hybrid DFT (HSE06) run on beta-Ga₂O₃, Ti–O defect pair (Ti_Ga–Oᵢ), charge 0, spin 1/2, on the Ga site with 6 O at a mean 2.00 Å, about C1 symmetry, nucleus: O with 3 Ga at 1.81 to 1.96 Å, 4.35 Å from the atom with the most spin (remark: this charge is never the stable one) finished: site-projected net spin of p character (PAW sphere) = 0.023 electrons
r²SCAN molecular dynamics run on reconstructed bare m-HfO₂ (001), with O swapped for 2 F at 2.8 nm⁻², recoil ejection of HfF2 from the surface, kick along the outward normal to the group HfF2 as a whole with ligands that it shared with its neighbours, which has 4 Hf-O and 2 F-Hf bonds to the surface and whose Hf lies 1.21 Å below the highest atom, 1.06 nm² cell at 0 K, one trajectory after a recoil of 21.6 eV, the departing fragment being the kicked atoms with any ligands that hung on them, less any that have broken away finished: peak restoring force F_max on the ejecting fragment = 6.73 eV/Å, upward displacement of the departing fragment at the peak retarding force = 0.92 Å